DFT results

With r²SCAN+rVV10, we obtain for SnBiTe (space group No. 129) a volumetric mass density of 7.88 g/cm3, an energy relative to the most stable decomposition products of 68 meV atom⁻¹, a cohesive energy per atom of 2.96 eV per atom and a Fermi-level density of states of 0.34 per eV per atom. Calculations on HfTiCuAl5 (space group Pmm2) (spin-orbit: if heavy) with the Boltzmann equation for a metal (on r²SCAN's electron-phonon coupling, with PBEsol's spin-orbit correction) yield a phonon-limited electrical resistivity at 300 K (r2SCAN, including any spin-orbit correction) of 8.52 μΩ cm, a ρ_ph(300 K) along the most conductive axis of 6.64 μΩ cm, a resistivity anisotropy ρ_max/ρ_min of 1.82, a conduction-electron mean free path at 300 K calculated with r2SCAN plus any correction for spin-orbit interaction of 19.5 nm, a τ_Drude (300 K, r2SCAN, SOC-corrected where applicable) of 24.5 fs and an electrical resistivity of a square nanowire 8 nm wide at 300 K (r2SCAN, with any SOC correction) of 20.6 μΩ cm. Calculations on KBa4Be4V2O6(BO3)4ICl2 (space group P42nm) with GGA-PBEsol yield a piezoelectric coefficient e_33 along the direction of its maximum of 0.82 C m⁻², a maximum longitudinal piezoelectric coefficient d_33 of 11.5 pC/N, a highest longitudinal piezoelectric g constant of 132.2 mV m/N, a largest shear piezoelectric strain constant of 9.5 pC/N, a hydrostatic piezoelectric charge coefficient of 9.1 pC/N and a maximum thickness-mode coupling k_t² for longitudinal bulk acoustic waves of 10.2 %. Calculations on In2GeTe (space group No. 122) with r²SCAN yield a volumetric mass density of 5.45 g/cm3 and a cohesive energy per atom of 2.98 eV per atom. With r²SCAN, we obtain for CuYF4 (space group No. 125) a volumetric mass density of 4.84 g/cm3, an energy relative to the most stable decomposition products of 163 meV atom⁻¹ and a cohesive energy per atom of 5.21 eV per atom. Calculations on Pr2BC2 (space group C2/m) with r²SCAN yield a volumetric mass density of 6.32 g/cm3, an energy relative to the most stable decomposition products of -18 meV atom⁻¹ and a Fermi-level density of states of 0.25 per eV per atom. With HSE, we obtain for Ti3AlZn3LaO12 (space group No. 148) a net magnetization of 0.00 Bohr magnetons per atom. Calculations on AlGaO3 (space group No. 194) (temperature: 300, grain: 20) with r²SCAN yield a c-axis phonon thermal conductivity κ_ph at T = 300 K (Boltzmann transport equation, r²SCAN meta-GGA) of 11.97 W/(m K). With r²SCAN, we obtain for orthorhombic perovskite ZrSrO3 (space group No. 62) an E_form of -3.59 eV per atom. As measured, it has a formation enthalpy of -1767.3 kJ/mol, or -3.6634 eV/atom (298 K). With HSE, we obtain for BeLi2S2 (space group No. 122) a theoretical E_gap of 4.64 eV. With r²SCAN, we obtain for RhRu3Sb9Te3 (space group No. 146) a mean atomic volume of 25.4 Å3/atom. Calculations on ScAlN2 (space group R-3m) with r²SCAN+rVV10 yield a volumetric mass density of 4.25 g/cm3, an energy relative to the most stable decomposition products of 170 meV atom⁻¹ and a cohesive energy per atom of 6.19 eV per atom. With r²SCAN, we obtain for the (210) surface of MnCo (space group Pm-3m) a surface formation energy of 2.39 J m⁻². With r²SCAN+rVV10, we obtain for Fe3RuS8 (space group R-3) a rigidity modulus of 142 GPa and a Young's modulus (Y) of 332 GPa. With AMSET without the carriers' screening of phonons (r²SCAN's bands fitted to HSE06's, with spin-orbit coupling), we obtain for AlAuZr (space group No. 216) (temperature: 900, bands: hse06, carriers: holes, doping: 19) an AMSET-calculated hole mobility μ_h at 900 K of 43 cm² V⁻¹ s⁻¹, an AMSET hole mobility along the second-best axis at 900 K of 43 cm² V⁻¹ s⁻¹, a fraction of hole scattering due to polar phonons in the pure crystal at 900 K of 67 %, an intrinsic hole–polar-phonon scattering rate at 900 K of 31.5 per ps, a hole mobility at p = 10¹⁹ cm⁻³ and 900 K (AMSET) of 35 cm² V⁻¹ s⁻¹ and a hole conductivity σ_p from AMSET (10¹⁹ holes/cm³, 900 K) of 61 S/cm. Calculations on a (21-31)-oriented surface of NbTlI6 (space group No. 146) with r²SCAN+rVV10 yield a surface formation energy of 0.19 J m⁻². Calculations on marcasite-type CuSe2 with r²SCAN, for the best-conducting or the mean polarisation (remark: above a zero of ε1 at 1.43 eV that is too damped to count) yield a lowest plasmon excitation energy (polarization-averaged or polarized along the best-conducting direction) of 19.43 eV. Calculations on TiW2O6F3 (space group P3m1) (wavelength: 555, thickness: 200) with GGA-PBEsol yield an a* (+ red, − green) of 10, a b* value of -5, a C* (CIE L*C*h) of 11, a solar absorptance of a flat surface of 72 %, a luminous transmittance in daylight (200 nm film) of 19 % and a hyperbolic window width ΔE of 0.30 eV. Calculations on TaNb2B3O12 (space group I41/amd) with r²SCAN yield an E_form of -2.84 eV per atom. Calculations on Mo3Ta (space group No. 123) (spin-orbit: if heavy) with the bands' velocities (r²SCAN, with PBEsol's spin-orbit correction) yield a plasma frequency (r2SCAN, with any SOC correction) of 7.03 eV. With r²SCAN, we obtain for NdCa4O5 (space group No. 12) (remark: 4f moments left out) a net magnetization of 0.00 Bohr magnetons per atom. With r²SCAN, we obtain for the (010) surface of Cu2InAlSe3S (space group P1) a surface formation energy of 0.45 J m⁻². With r²SCAN, we obtain for YGeSiH4BrF2 (space group No. 10) a rigidity modulus of 8 GPa and a Young's modulus (Y) of 20 GPa. With HSE, we obtain for NaAg3In4S8 (space group R-3m) a net magnetization of 0.00 Bohr magnetons per atom. Calculations on Al2Mg2B6O (space group No. 166) (spin-orbit: if heavy) with phonons alone in r²SCAN, at 300 K yield a phonon-limited electrical resistivity at 300 K (r2SCAN, including any spin-orbit correction) of 3.89 μΩ cm and a conduction-electron mean free path at 300 K calculated with r2SCAN plus any correction for spin-orbit interaction of 70.4 nm. With Boltzmann equation in PET-MAD, on a structure that the potential relaxed and DFT didn't, we obtain for LaCuO2 (space group R-3m) (temperature: 300) an average lattice thermal conductivity at 300 K from the Boltzmann transport equation with a machine-learned potential of 14.78 W/(m K), a largest principal value of the lattice thermal conductivity tensor at 300 K (machine learning interatomic potential, phonon BTE) of 16.04 W/(m K), a phonon thermal conductivity κ_ph in the direction where it is lowest, from the Boltzmann equation with an ML potential at 300 K of 14.15 W/(m K), a κ_L anisotropy (max/min) at 300 K from the phonon BTE with an ML potential of 1.13, a Tr(κ_L)/3 of the isotope-pure crystal at 300 K from the phonon Boltzmann equation with an ML interatomic potential of 14.83 W/(m K) and a mode-averaged relative phonon linewidth ⟨Γ/ω⟩ (MLFF + BTE, 300 K) of 2.68 %. Calculations on Mg2BN2Br (space group P-6m2) with r²SCAN yield a B_0 of 79 GPa. With r²SCAN+rVV10, we obtain for AgAuHg (space group I4mm) a net magnetization of 0.00 Bohr magnetons per atom. With r²SCAN, we obtain for InSi4P (space group No. 5) a mean atomic volume of 23.4 Å3/atom. Calculations on a (010)-oriented surface of NaKSi2O5 (space group No. 14) with r²SCAN+rVV10 yield an ionization energy of 5.68 eV. Calculations on RhNiO3 (space group No. 148) with r²SCAN yield a maximum atomic magnetic moment μ_max of 1.28 μ_B, a saturation magnetization of 0.24 T, an absolute DOS spin polarization at E_F of 100 % and a magnetic energy difference ΔE = E_other − E_FM (lowest-energy other order) of 66 meV per magnetic atom. With r²SCAN, we obtain for Sn3Co4YSb9 (space group No. 146) an E_form of -0.19 eV per atom.